{"compound": "bare anatase-phase TiO2 (101) substrate", "system": "F atom (bonded to Ti of the surface; F-surface Ti 1.77 Å) of reacted XeF2 (split into Xe (with no bond to the surface) and 2 × F (on Ti)), at a coverage of 0.86/nm²", "method": "r²SCAN+rVV10", "remark": "other products may be lower", "height z (z = 0 at the top heavy atom of the adsorbate-free surface) [Å]": 1.2}
{"compound": "hexagonal lanthanum oxide", "space_group": "P-3m1", "system": "carbon dopant on an oxygen site, charge 0, spin 1, on the O site with 6 La at a mean 2.73 Å, about C2h symmetry, nucleus: O with 4 La at 2.37 to 2.43 Å, 3.14 Å from the atom with the most spin, mean of 4 alike", "method": "r²SCAN on HSE06 geometries", "remark": "in a test radical the isotropic part was over 25% off the all-electron value", "isotropic hyperfine parameter a for ¹⁷O [MHz]": -2.75, "¹⁷O dipolar hyperfine coupling T (A∥ = a_iso + 2T) [MHz]": -1.66}
{"compound": "reaction Hf(NH3)(Cp)* → Hf(NH3)* + (Cp)* on Hf/N-terminated HfN(100)", "method": "optB88-vdW//rev-vdW-DF2", "remark": "the same calculation in rev-vdW-DF2 missed its lab check; only an estimate, as no saddle converged", "E_a from the adsorbed reactant [eV]": 1.75}
{"compound": "an extra C atom in amorphous Ru37Ta37N26", "system": "in one cell, at the highest saddle of the easiest endless path, with nearby atoms Ru 1.83, Ru 1.88, Ru 2.02, Ru 2.11 Å away", "method": "r²SCAN", "remark": "a learned potential made the glass; no mode is imaginary here, as the unstable one also moves the host", "frequency of the lowest of three localized C vibrations with the host held fixed [cm⁻¹]": 241, "second-highest of the three vibrational frequencies of C in the frozen host [cm⁻¹]": 426, "ν_max of the three C modes (host fixed) [cm⁻¹]": 948}
{"compound": "BP", "space_group": "F-43m", "system": "Ge on P's site at the B core of the 30° Shockley partial, Burgers vector 1/6⟨112⟩, line along ⟨110⟩, glide plane (111), core structure: glide set, with its core atoms paired along the line, one defect per 12.8 Å of line", "method": "HSE06 on r²SCAN geometries", "remark": "the same calculation in r2SCAN missed its lab check in Si; includes the potential of a charged line, which depends on the cell", "dislocation binding energy of the defect with charge -1, positive if attractive [eV]": 0.16}
{"compound": "amorphous 3:2:1 indium-gallium-zinc oxide", "system": "O atom (bonded to 4 In; 3.55 Å from the defect) at an O vacancy holding two H (charge +2; as one H on metal and a hydroxyl; the missing O was bonded to 1 In, 1 Ga and 1 Zn; nearest metals Zn at 1.9 Å, Ga at 1.9 Å, In at 2.3 Å, Ga at 3.3 Å and In at 3.7 Å)", "method": "LAK on r²SCAN geometries", "remark": "such values missed their lab check; a learned potential made the glass", "¹⁷O quadrupolar coupling constant C_Q [MHz]": 3.74}
{"compound": "tungsten mononitride", "space_group": "Pm-3m", "system": "iron dopant on a tungsten site, rich limits from the elemental reference phases or the onset of spontaneous vacancy formation, neglecting secondary compound phases", "method": "optB86b-vdW on r²SCAN geometries", "remark": "not checked against measurements", "dissolution energy of Fe from bulk Fe (W-rich) [eV]": 1.70, "dissolution energy of Fe from bulk Fe (N-rich) [eV]": 0.61}
{"compound": "OH-terminated α-cristobalite SiO2(101) with 4.9 OH nm⁻² as single silanols", "system": "reaction O-GaMe2* + Me2NNH2 → O-GaMe(NHNMe2)* + CH4 (co-reactant's ligand exchange; following O-H* + GaMe3 → O-GaMe2* + CH4; the grafted Ga is bonded to one O and one OH of the surface), cell area 1.63 nm²", "method": "r²SCAN+rVV10", "remark": "this method missed its lab check on barriers", "activation energy from the adsorbed state [eV]": 1.21, "relative energy of the TS (separated reactants = 0) [eV]": -0.08, "reverse barrier from the adsorbed products [eV]": 0.76}
{"compound": "amorphous Ta2O5", "system": "reaction Ta-O + H2S → Ta-SH + H-O of one molecule with one Ta-O bond, at one 1.84 Å bond picked for a low transition state, with the attacked Ta bonded to 6 O, and the leaving O to 2 Ta at an angle of 141° to the bond", "method": "PBE0-D3(BJ) on r²SCAN+rVV10 geometries", "remark": "a learned potential made the glass", "theoretical HOMO–LUMO gap at Γ of the initial molecule-free cell [eV]": 5.52, "theoretical supercell band gap at Γ with the unreacted molecule nearby [eV]": 4.91}
{"compound": "clean α-Al2O3(0001) surface", "system": "reaction WF5* → WF4* + F* (further dissociation; following WF6 → WF5* + F*; the grafted W is bonded to three O of the surface), 1.37 nm² supercell", "method": "rev-vdW-DF2//r²SCAN+rVV10", "remark": "not checked against measurements; the starting surface has a lower form", "reaction energy [eV]": -0.45, "reaction energy for forming the product at the most favourable site found [eV]": -1.11}
{"compound": "the reaction CH3CH* → CH3* + CH* on Al-terminated Ni2Al3(10-11)", "method": "RPBE//rev-vdW-DF2", "E_a from the adsorbed reactant [eV]": 1.69}
{"compound": "ordered Ga0.875Al0.125As", "space_group": "F-43m", "system": "platinum interstitial, alloy with an ordered atomic arrangement", "method": "r²SCAN", "nearest-neighbour Pt–As distance, charge state +1 [Å]": 2.48, "nearest-neighbour Pt–Ga distance, charge state 0 [Å]": 2.42}
{"compound": "interstitial H in the Pd(111) subsurface", "system": "hydrogen overlayer of 10.1 atoms/nm² (6 per cell), most loosely bound atom at its most stable interstitial site 2.15–4.3 Å deep, others left adsorbed", "method": "rev-vdW-DF2", "Δz of H from the topmost clean-surface atoms (positive outward) [Å]": -3.30, "shortest H–Pd distance [Å]": 1.93, "distance between H and its nearest H neighbour in the adsorbed layer [Å]": 4.50, "Bader charge of the hydrogen atom [e]": -0.01}
{"compound": "diamond cubic silicon", "system": "substitutional platinum impurity paired with a substitutional selenium impurity, charge +2, atom: Si with 3 Si at 2.33 to 2.35 Å and 1 Se at 2.46 Å, 2.5 Å from the defect", "method": "PBEsol ΔSCF on r²SCAN geometries", "remark": "such values missed their lab check; one k-point can split like atoms by about 0.3 eV; the frozen core may make Si's shifts 10 to 20% too large; less sure, as charge may have moved towards the hole", "E_B(Si 2p) − E_B(Si 2p, perfect crystal) [eV]": 1.14}
{"compound": "rhombohedral lanthanum aluminate", "system": "nitrogen dopant on an oxygen site paired with an aluminum-site vacancy, lowest formation energy configuration for each q", "method": "DD-r²SCAN", "remark": "rough, as the host's stress is far from linear; the pair may not be bound; the supercell may bias an open shell's anisotropy; not checked against measurements", "min eig(P_ij), elastic dipole tensor, q = -3, E_F − E_VBM = 0 (positive for expansion) [eV]": 10.5, "intermediate principal component of the defect elastic dipole in charge state -3, Fermi energy at the valence-band maximum, positive for a defect that expands the host [eV]": 15.6, "P_max(q = -3, E_F = E_VBM), largest eigenvalue of the elastic dipole tensor (positive = expansion) [eV]": 18.2}
{"compound": "magnesium aluminate spinel", "space_group": "Fd-3m", "system": "potassium dopant on an aluminum site", "method": "HSE06", "ZPL (e⁻ capture at q = -1) [eV]": 5.33, "reorganization energy for electron capture by the q = -1 defect [eV]": 1.22, "mean phonon energy of the q → q − 1 electron-capture transition with q = -1 [meV]": 71, "Huang–Rhys factor S (lower bound, electron capture, q = -1)": 17.2, "classical nonradiative multiphonon (NMP) barrier for electron capture in charge state -1 [eV]": 3.47, "PL peak position for radiative electron capture by the -1 charge state [eV]": 4.11}
{"compound": "germanium-I", "system": "substitutional iodine impurity, q = +1, n_def = 1 × 10²⁰ cm⁻³, no scattering by free carriers", "method": "r²SCAN + T-matrix and Boltzmann transport", "remark": "this method missed its lab check on dopants that give free carriers; rough, as its electronic state depends on the k-points; sensitive to a small gap between the defect's levels", "κ_ph at T = 200 K [W/(m K)]": 34.7, "κ_ph at T = 400 K [W/(m K)]": 21.6, "κ_ph at T = 600 K [W/(m K)]": 16.0}
{"compound": "hydroxylated monoclinic HfO2(-111) with terminal and bridging OH densities of 2.3 and 2.3 nm⁻² respectively", "system": "band of the Hf-O stretch of OH bonded to Hf (one mode per cell) at the reacting site before the step O-H* + TaCl5 → O-TaCl4* + HCl, 1.3 nm² surface cell", "method": "rev-vdW-DF2", "average length of the stretching bonds [Å]": 2.050}
{"compound": "pristine C54 TiSi2(001)", "system": "P atom (bonded to 2 Si and 2 Ti of the surface) of reacted PCl3 (split into P (on Si and Ti) and 3 × Cl (on Ti)), at a coverage of 0.64/nm²", "method": "RPBE ΔSCF on r²SCAN+rVV10 geometries", "remark": "its lab check passed, but had no case like this; the thin slab distorts; the surface is metastable, as it has a lower form; other products may be lower", "P 2p3/2 binding energy (referenced to the Fermi level, calibrated to one measured line) [eV]": 128.49}
{"compound": "RP-phase Sr5Ti4O13 co-doped with 2 La and 2 Na at the Sr site per 2 f.u.", "system": "lowest-energy configuration found, zero stress, space group P1", "method": "r²SCAN+rVV10", "remark": "not checked against measurements; its symmetry isn't settled", "effective CN of La atoms": 10.2, "max. La displacement from ideal site [Å]": 0.13, "mean Sr–X distance (X = bonded atom) [Å]": 2.699, "smallest nearest-neighbor distance around Sr [Å]": 2.390, "effective CN of Sr atoms": 10.3, "max. Sr displacement from ideal site [Å]": 0.12}
{"compound": "wurtzite GaN", "space_group": "P63mc", "system": "Fe on Ga's site next to Zn on Ga's site, charge 0, spin 2, about C1 symmetry, nucleus: Ga with 4 N at 1.94 to 1.98 Å, 3.2 Å from the atom with the most spin", "method": "DD-PBE0 on HSE06 geometries", "remark": "the isotropic part lacks core polarization", "isotropic hyperfine parameter a(⁶⁹Ga) [MHz]": 12.9, "dipolar hyperfine coupling T(⁶⁹Ga) (A∥ = A_iso + 2T) [MHz]": 1.50}
{"compound": "amorphous 1:4:1 indium-gallium-zinc oxide", "system": "O atom (bonded to 1 In and 2 Ga; 3.77 Å from the defect) at an O vacancy (charge 0; the missing O was bonded to 3 Ga; nearest metals Ga at 1.4 Å, Ga at 1.7 Å, Ga at 2.0 Å, Ga at 3.3 Å and Ga at 3.7 Å)", "method": "r²SCAN", "remark": "not checked against measurements; a learned potential made the glass; includes a lasting rearrangement of the glass; with the core hole its sign may differ", "initial-state contribution to the O 1s binding energy shift from the average over O atoms in the defect-free film [eV]": -0.10, "change in the atom's initial-state O 1s binding energy on introducing the defect [eV]": 0.39}
{"compound": "polar orthorhombic (Pca21) Hf0.5Zr0.5O2 with Sn on 6.25% of the cation sites", "system": "(001) film at 0% biaxial strain, one quasi-random Hf15Zr15Sn2O64 cell, lowest unconstrained path found for polarization reversal in 32 formula units", "method": "HSE06 on r²SCAN+rVV10 geometries", "remark": "not checked against measurements", "ferroelectric switching barrier [meV per formula unit]": 40.9}
{"compound": "Al1 Os1", "space_group": "Pm-3m", "system": "vacancy-mediated migration of scandium, substituting for Al, as a complex with a vacant Al site", "method": "RPBE on r²SCAN geometries", "remark": "not checked against measurements; in the lowest pair an atom of Os has filled the Al vacancy and left its own site empty", "solute–vacancy binding enthalpy at 0 K (positive when the pair is bound) [eV]": 0.22}
{"compound": "the gas-phase dissociative ionization e⁻ + AsH2(NMe2) → AsH2 + NMe2⁺ (rearranged) + 2 e⁻", "method": "ωB97M-V//ωB97X-D3(BJ)", "remark": "not checked against measurements", "thermochemical threshold E_th(0 K) [eV]": 8.01}
{"compound": "ordered Mg0.5Zn0.5Se", "space_group": "P-4m2", "system": "sodium dopant on a zinc site, alloy with an ordered atomic arrangement", "method": "DD-RSH-CAM", "remark": "a lower state may be missing; a further charge may be stable; this method missed its lab check", "lowest stable charge state q [e]": -1}
{"compound": "(111) face of Cu2O with no adsorbed species", "system": "recoil ejection of O from the surface, 1.24 nm² slab at 0 K, O launched along the outward normal from 1.14 Å below the top atom, 4 bonds to substrate Cu", "method": "HSE06 on r²SCAN geometries", "remark": "not checked against measurements", "ΔE for removal of neutral O to infinity (all atoms frozen) [eV]": 6.34}
{"compound": "V adatom on Cu(110)", "method": "transition-state theory on PBEsol with r²SCAN+rVV10's prefactor", "remark": "the same calculation in r2SCAN+rVV10 missed its lab check on barriers; the adatom is metastable, as it's lower once it enters or rearranges the surface", "hop frequency per pathway in the second easiest direction at 25 °C [s⁻¹]": 2e-14, "hop frequency per pathway in the second easiest direction at 100 °C [s⁻¹]": 3.9e-09, "hop frequency per pathway in the second easiest direction at 250 °C [s⁻¹]": 0.0043, "hop frequency per pathway in the second easiest direction at 400 °C [s⁻¹]": 9.7}
{"compound": "Cl–H bond cleavage in adsorbed HCl on Ni(111), leaving Cl* and H*", "method": "rev-vdW-DF2", "remark": "not checked against measurements", "reaction energy at infinite separation of the adsorbed species [eV]": -1.69}
{"compound": "one additional Ar atom incorporated in an amorphous WN matrix", "system": "in one cell, at the most stable site, with nearby atoms W 2.54, N 2.59, N 2.62, N 2.64, N 2.68, W 2.90, W 2.92, W 3.15, W 3.19 Å away", "method": "r²SCAN", "remark": "a most stable site has a host atom moved to another place, and a lower one may have been missed; a learned potential made the glass", "frequency of the lowest of three localized Ar vibrations with the host held fixed [cm⁻¹]": 179, "second-highest of the three vibrational frequencies of Ar in the frozen host [cm⁻¹]": 186, "ν_max of the three Ar modes (host fixed) [cm⁻¹]": 294}
{"compound": "pentatitanium trisilicide", "space_group": "P63/mcm", "system": "vacancy-mediated migration of beryllium, substitutional on the Ti site, paired with a Ti vacancy, chemical potentials limited by the elemental phases or spontaneous vacancy formation, competing compounds neglected", "method": "optB86b-vdW on r²SCAN geometries", "remark": "the same calculation in r2SCAN missed its lab check; an upper bound; diffusion in real samples may be far faster", "Q with thermal equilibrium vacancies (Ti-rich limit) [eV]": 5.14, "Q with thermal equilibrium vacancies (Si-rich limit) [eV]": 3.90}
{"compound": "otherwise uncovered Si0.5Ge0.5(001)-2×1, commensurate with the silicon lattice at −2.0% strain", "system": "reaction Si2H5* → SiH2* + SiH3* (decomposition of an adsorbed fragment; the group's SiH3 moves to a surface Si atom that is two bonds from its site, and its Si atom bonds to a surface Ge atom that is two bonds from its site) at the two atoms of one dimer (Si-Si2H5 and Si-H), 2.36 nm² supercell", "method": "HSE06-D3(BJ)//r²SCAN+rVV10", "remark": "not checked against measurements; one random arrangement of the alloy; the reference surface isn't in its lowest form", "reaction energy for forming the product at the most favourable site found [eV]": -0.80}